Simulation summary

According to DFT (r2SCAN), MgRhPd14 (Amm2) has an occupation n_4d per Rh atom of 8.3, a rhodium 4d band centre (filled states only, Fermi level at zero) of -2.37 eV, an occupation n_4d per Pd atom of 9.3 and a palladium 4d band centre (filled states only, Fermi level at zero) of -2.61 eV.